Computed values

compound	symmetry	case	method	remark	result
Zr₂HfTiO₈	Immm	-	LDA+U	doubtful: it includes the strain energy of another functional's geometry	ΔE_mix vs. Cmmm ZrTiO₄ and Cmmm ZrHfO₄ 2.774 meV per atom
Ti₂Ag	I4/mmm	(0 0 1) surface, 11.8 Å film	EAM (force field)	-	specific surface energy 1.65 J m⁻²
HfMoO₅	Pmn2₁	(1 0 0) surface, 3.8 Å film	PBE0@PBE	-	IP 8.34 eV
HgPBr	Cm	2D slab, 5 layers	PBE+D3(BJ)	doubtful	E_vac − EF 3.37 eV
Zr₄TaC₅	I4/mmm	(1 1 0) surface, 9.2 Å film	DFT (PBE)	doubtful: it includes the strain energy of another functional's geometry	specific surface energy 1.46 J m⁻²
ZrTiO4	C2/m	-	DFT (PBEsol)	-	shortest interatomic contact 1.924 angstrom
iridium (Ir)	-	neutral N interstitial (Nᵢ), 27-atom cell	DFT (PBEsol)	-	maximum host-atom displacement 0.205 angstrom
Ge₂N₂O	Cmc2₁	-	hybrid DFT (HSE06)	-	theoretical band gap 4.38 eV